Computed values

According to DFT (r2SCAN), the orthorhombic Ni2B(001) surface [Pnma, orthorhombic] (9.3 Å thick layer) has an average nearest-neighbor distance ⟨d_NN⟩ of 2.024 Å, a height difference between the highest and lowest nuclei in the film of 8.091 Å and a minimum interatomic distance of 1.988 Å.